{"formula": "TaMo7", "sg": "P4/mmm", "xc": "hybrid DFT (HSE06)", "volume [Å^3/atom]": 15.7}